Calculated properties

| crystal | system | theory | magnetic moment at the Mn solute site [μ_B] |
|---|---|---|---|
| Mn impurity at the Σ19 (331)/[1-10] symmetric tilt boundary of fcc Cu | substitutional at Cu site, 3.59 solute atoms/nm² | DFT-PBEsol | 3.35 |